Computed values

When the reaction Si-O + HF → Si-F + H-O of one molecule with one Si-O bond in densified amorphous SiO2 (at one 1.65 Å bond picked for a low transition state, with the attacked Si bonded to 4 O, and the leaving O to 2 Si at an angle of 124° to the bond) is calculated with PBE0-D3(BJ) on r²SCAN+rVV10 geometries (remark: not checked against measurements; the glass is a bond-switching model), the energy of the molecular precursor state relative to the gas-phase molecule plus the empty glass is 0.09 eV.